Computed values

Cs₂MgSiTe₄ in I-42m by r2SCAN+rVV10 → D_calc 4.62 g/cm^3, E_hull (compound itself excluded from the hull) 23 meV per atom, atomisation energy per atom 3.18 eV/atom